Task: estimate the optB88-vdW//rev-vdW-DF2 result for SiClI₂* dissociation to SiClI* + I* on the CoSi₂(110) surface exposing both Co and Si (remark: the same calculation in rev-vdW-DF2 missed its lab check; the saddle has no imaginary mode on a rigid slab).
Answer: activation barrier from the adsorbed reactant 0.11 eV

Task: estimate the r²SCAN result for an interstitial Rh atom (Rhᵢ) in tetragonal Ti₂N [P4₂/mnm, tetragonal].
Answer: magnetic moment of Rh 0 μB, relaxation volume 14.3 Å³, shortest Rh-Ti distance 2.27 Å and shortest Rh-N distance 2.64 Å

Task: estimate the HSE06 on r2SCAN geometries result for an O atom (bonded to 2 In and 3 Zn; 3.08 Å from the defect) at an O vacancy with one H 4.4 Å away (charge -1; as H on metal; the missing O was bonded to 2 In and 2 Zn; the metals nearest to the vacant site are In at 1.8 Å, In at 2.0 Å, Zn at 2.2 Å, Zn at 3.2 Å and In at 3.5 Å) in amorphous In-Zn oxide (In:Zn = 2:1) (remark: such values missed their lab check; a learned potential made the glass; the structure isn't a minimum in HSE06; it may ionize in a larger cell; metals trap two of the electrons, and in HSE06 such forms are almost never as stable as charge +1; the sign means little, as η is near 1).
Answer: quadrupole coupling C_Q of ¹⁷O -1.97 MHz

Q: What does PBE0-D3(BJ) on r2SCAN+rVV10 geometries give for the reaction C=C + HCl → C(Cl)-CH of one molecule with one C=C bond in a-C:H with a hydrogen content of 36 at.% (simulation cell C₉₆H₅₄) (typical C=C bond (1.32 Å) whose attacked C has 3 C neighbours and whose other C has 3 C neighbours angled at 116° and 126° to the bond) (remark: the same calculation in r2SCAN+rVV10 missed its lab check on reaction energies; the glass is a bond-switching model)?
A: The reaction energy (from the free gas and the empty glass, negative if favourable) is 1.54 eV.

Task: estimate the r²SCAN result for an O atom (bonded to 3 Ga; 2.66 Å from the defect) at an O vacancy holding one H (charge +1; as H on metal; the missing O was bonded to 3 Ga; nearest metals Ga at 1.9 Å, Ga at 1.9 Å, Ga at 2.6 Å, In at 3.2 Å and Ga at 3.3 Å) in amorphous oxide of In and Ga in the atomic ratio 1:2 (remark: not checked against measurements; a learned potential made the glass; without the cell's charged background, about 0.2 eV higher per unit of positive charge; with the core hole its sign may differ).
Answer: initial-state O 1s binding-energy shift (relative to its element's mean in the defect-free film) 0.03 eV and initial-state O 1s binding-energy shift (relative to the same atom without the defect) -0.15 eV

Task: estimate the r2SCAN+rVV10 result for the reaction Si-C + H2 → Si-H + H-C of one molecule with one Si-C bond in hydrogenated amorphous silicon carbonitride (SiCN:H) with 21% H (modelled as Si46N32C26H28) (at one 1.9 Å bond picked as typical, with the attacked Si bonded to 3 N and 1 C, and the leaving C to 1 H and 3 Si at angles of 87°, 123° and 136° to the bond, before the molecule comes) (remark: the glass is a bond-switching model).
Answer: Bader charge of the attacked Si 3.01 e and Bader charge of the leaving C -2.06 e

Q: What does optB88-vdW//rev-vdW-DF2 give for the reaction SiH₃N(CH₃)₂* → SiH₂N(CH₃)₂* + H* on Ni-terminated δ-Ni₂Si(100) (axes b < a < c) precovered with 2.9 CH₂CHCH₂ per nm² (simulation cell of 1.05 nm² in the surface plane) (remark: the same calculation in rev-vdW-DF2 missed its lab check on clean surfaces' barriers; the layer rearranges into a higher form than its reference, and a lower one may exist; the top lies below the separated reactants or products)?
A: The energy of the transition state relative to the gas-phase reactant is -1.34 eV and the energy of the transition state less that on the clean surface, both relative to the gas is 0.64 eV.

Task: estimate the RPBE//rev-vdW-DF2 result for CH₃CH(CH₃)OH* dissociation to CH₃C(CH₃)OH* + H* on N(CH₃)₂/Mo(110) with 4.5 N(CH₃)₂ species/nm² (simulation cell of 1.12 nm² in the surface plane) (remark: the layer rearranges into a higher form than its reference, and a lower one may exist; the reactant is unbound in this method, so this means little).
Answer: activation barrier from the adsorbed reactant 3.14 eV

Task: estimate the r2SCAN ΔSCF on HSE06 geometries result for an O atom (bonded to 3 Hf at 2.10 to 2.19 Å; 2.4 Å from the defect's centre; 2.0 Å into the amorphous HfO2 from the interface) at an O vacancy (charge +2; 3.3 Å into the amorphous HfO2 from the interface) in a stack of amorphous HfO₂/amorphous InGaZnO₄ heterostructure (remark: atoms' shifts narrowly missed their lab check; one small model of the interface).
Answer: core-level O 1s binding-energy shift (relative to the mean line inside the amorphous HfO2 without the defect) 0.65 eV

Task: estimate the r²SCAN result for an O atom (bonded to 1 In and 2 Ga; 3.24 Å from the defect) at interstitial H (charge -1; as H on metal; nearest metals Ga at 1.5 Å, In at 2.3 Å, Ga at 3.2 Å, In at 3.3 Å and Ga at 3.3 Å) in amorphous oxide of In and Ga in the atomic ratio 1:1 (remark: such values missed their lab check; a learned potential made the glass; usually not the lowest form at this charge).
Answer: quadrupole coupling C_Q of ¹⁷O 5.80 MHz and field-gradient asymmetry η 0.40

Q: What does r2SCAN+rVV10 in VASP give for Ta(NtBu)(NEt2)3 adsorbed on bare GaN(10-10) (associative (non-dissociative) adsorption at 0.55 nm⁻²) (remark: not checked against measurements; partly dissociated, with a bond stretched by over 18%)?
A: The adsorption energy (negative if bound) is -3.73 eV.

Task: estimate the r²SCAN result for C on Si's site with added H near the interface of pseudomorphic Si0.75Ge0.25 on Si(001) (at a depth of 3.4 Å in the Si from interface 1) (remark: one site in one model; shallow levels aren't counted).
Answer: stable charge with the Fermi level at the VBM of Si0.75Ge0.25 0.00 e and stable charge with the Fermi level at the CBM of Si0.75Ge0.25 -1 e

Task: estimate the RPBE//rev-vdW-DF2 result for the surface step Ru(acac)3* → Ru(CH₃C(O)CHC(CH₂)O)(acac)2* + H* on a slab of Ru(101̄5) carrying 5.9 preadsorbed O atoms per nm² (1.69 nm² cell, acac: acetylacetonate) (remark: the layer rearranges into a higher form than its reference, and a lower one may exist; the search may have missed a lower arrangement of the layer; the reactant is unbound in this method, so this means little).
Answer: activation barrier from the adsorbed reactant 0.70 eV

Q: What does LAK on r2SCAN geometries give for an O atom (bonded to 1 Ga and 2 Zn; to 1 Ga and 3 Zn without the defect; 3.02 Å from the defect) at an O vacancy holding one H (charge +1; as H on metal; the missing O was bonded to 4 Zn; nearest metals Zn at 2.0 Å, Zn at 2.0 Å, Zn at 2.9 Å, Zn at 2.9 Å and Zn at 3.3 Å) in non-crystalline In–Ga–Zn oxide with [In]:[Ga]:[Zn] = 1:3:6 (remark: such values missed their lab check; a learned potential made the glass)?
A: The quadrupole coupling C_Q of ¹⁷O is 3.16 MHz.

Task: estimate the r2SCAN+rVV10 on rescaled r2SCAN geometries result for interstitial B (Bᵢ) diffusion in tetragonal NbAl₃ [I4/mmm, tetragonal] (remark: not checked against measurements).
Answer: migration barrier for diffusion in three dimensions (without zero-point energy) 2.44 eV and migration barrier for diffusion in three dimensions (with zero-point energy from r2SCAN) 2.39 eV

Task: estimate the HSE06 on r2SCAN+rVV10 geometries result for layered hexagonal (held flat) AlN with Mg on 25% of the cation sites and Zr on 25% of the cation sites, with the dopants filling whole columns along c (stress-free, Al24Mg12Zr12N48 cell) (remark: not checked against measurements).
Answer: highest filled level relative to the wurtzite phase's (aligned at the anions) 0.77 eV and lowest empty level relative to the wurtzite phase's (aligned at the anions) -0.22 eV